Simulation summary

Within r2SCAN meta-GGA, calcium rhodium silicide (CaRh3Si2) (space group #191) is found to have a DOS at the Fermi level of 0.32 per eV per atom.